DFT results

Within DFT-r2SCAN, Co2Sn2Ge [P-3m1] (remark: the magnetic order is undecided) is found to have a maximum on-site magnetic moment of 2.04 Bohr magnetons, a J_s of 0.22 T, a modulus of the electron spin polarization P(E_F) of 32 % and a ferromagnetic stabilization energy relative to the lowest competing magnetic order of 0.0 meV per magnetic atom.
Ti3MnFe4Co4AlSi3 [Fm-3m] (double counting: fixed, kelvin: 600) was studied in r2SCAN+DMFT at 600 K with a fixed double counting, paramagnetic, where its E_g (DMFT, paramagnetic) equals 0.0 eV, its largest persistent on-site moment along one axis in the paramagnetic DMFT solution equals 2.90 Bohr magnetons and its max. local √⟨m_z²⟩ (DMFT) equals 3.17 Bohr magnetons.
MnCo2Ga3 [P4/mmm] was studied in DFT-r2SCAN, where its formation energy equals -0.2 eV atom⁻¹.
Within DFT-r2SCAN, La3Pt2Au4 [P-62m] is found to have a computed bandgap of 0.0 eV.
Within r2SCAN+rVV10, K6Hg3PbSn2 [Cmcm] is found to have a total magnetic moment per atom of 0.0 Bohr magnetons per atom.
Cu3Mg2AlO8 [P4332] was studied in r2SCAN+U, where its maximum on-site magnetic moment equals 1.01 Bohr magnetons, its J_s equals 0.00 T and its ferromagnetic stabilization energy relative to the lowest competing magnetic order equals -2.9 meV per magnetic atom.
Pt3GeSe5 [Pnma] was studied in r2SCAN+rVV10, where its theoretical density equals 9.04 g/cm^3, its decomposition energy ΔE_d (compound minus competing phases) equals 97 meV per atom and its crystal binding energy relative to isolated atoms equals 4.40 eV atom⁻¹.
Within DFT-r2SCAN, lambda-WFe2 is found to have a compression modulus of 228 GPa.